Simulation summary

At the r2SCAN+rVV10 level, CrNiFr2S4 in P-1 shows an energy above hull of 36 meV/atom, a density of 4.81 g/cm³ and a formation energy with spin-orbit coupling of -1.009 eV/atom.